[GGA-PBE] WMo [Cmmm, no. 65]: transverse speed of sound in a polycrystal = 3.022 km/s, elastic Debye temperature = 399.0 K
[GGA-PBEsol] TiSiO4 [F-43m, no. 216]: lattice constant a = 7.929 Å, density = 1.865 g/cm³, mean distance to the nearest neighbour = 1.662 Å
[MEAM (force field)] tetrataenite (NiFe) (remark: without LO-TO splitting): highest zone-center phonon frequency = 263 cm-1
[GGA-PBEsol] HfTiSiGeO8 [I-4m2], on the lattice of HfZrSiGeO8: mean distance to the nearest neighbour = 1.774 Å, mean distance from the Ti site to its 8 nearest neighbours = 2.150 Å
[WC] CoRu [R-3m, no. 166], on the lattice of CoFe: net magnetic moment = 0.00 μB/atom
[DFT-LDA] Zr4CN [P2/c, no. 13]: density of states within about 0.4 eV of the Fermi level = 0.565 states/eV per atom
[PET-MAD-S 1.6 (machine-learned potential)] Mg6S2Se3Te [P3m1, no. 156]: shear modulus (Hill average) = 17.51 GPa, Young's modulus (Hill average) = 46.80 GPa, elastic constant C11 = 73.48 GPa, elastic constant C12 = 37.60 GPa, elastic constant C13 = 33.38 GPa, elastic constant C33 = 74.41 GPa
[MACE-MPA-0 (machine-learned potential)] cubic MnZrF6 [Fm-3m]: longitudinal speed of sound in a polycrystal = 6.263 km/s, transverse speed of sound in a polycrystal = 2.914 km/s, elastic Debye temperature = 370.9 K